Task: estimate the r²SCAN result for Eu2Mo3O12 (C2/c).
Answer: number of electrons in occupied 5d states per Eu atom 1.1, centre of gravity of the occupied Eu 5d states with respect to the top of the valence band -3.08 eV, number of electrons in occupied 4f states per Eu atom 6.2, centre of gravity of the occupied Eu 4f states with respect to the top of the valence band -0.91 eV, number of electrons in occupied 4d states per Mo atom 3.4 and centre of gravity of the occupied Mo 4d states with respect to the top of the valence band -3.88 eV

Q: What does r2SCAN+U give for BaMnSi$_{3}$O$_{9}$ (P$\bar{6}$c2)?
A: The number of electrons in occupied 2p states per O atom is 5.1 and the centre of gravity of the occupied O 2p states with respect to the top of the valence band is -2.85 eV.

Task: estimate the r²SCAN result for CeGdZn$_{2}$As$_{2}$O$_{2}$ (P4mm).
Answer: number of electrons in occupied 4f states per Gd atom 7.1, centre of gravity of the occupied Gd 4f states with respect to the top of the valence band -5.78 eV, number of electrons in occupied 3d states per Zn atom 10, centre of gravity of the occupied Zn 3d states with respect to the top of the valence band -8.30 eV, number of electrons in occupied 4s states per As atom 1.7 and centre of gravity of the occupied As 4s states with respect to the top of the valence band -11.64 eV

Q: What does r²SCAN give for NiCuAuZn (Pmmm)?
A: The number of electrons in occupied 3d states per Ni atom is 9.0, the occupied Ni 3d band centre relative to E$_{F}$ is -1.35 eV, the number of electrons in occupied 3d states per Cu atom is 9.8, the occupied Cu 3d band centre relative to E$_{F}$ is -2.89 eV, the number of electrons in occupied 5d states per Au atom is 9.7 and the occupied Au 5d band centre relative to E$_{F}$ is -5.31 eV.